Simulation summary

| compound | system | method | remark | potential energy change ΔE_pot from the resting slab and far-off projectile [eV] |
|---|---|---|---|---|
| Si(100)-(2×1) surface with all dimers doubly occupied by Cl (one per dimer atom) | one impact of a neutral 50 eV Ar atom, incident along the normal, aimed at a point 0.1 Å from the highest atom, which is Cl, on a line that passes 0.10 Å from Cl 1.9 Å above the top and 0.67 Å from Si at the top, slab at 0 K, at the moment of the greatest force on the projectile | PBEsol on r2SCAN geometries | not checked against measurements; one trajectory, not a mean | 25.39 |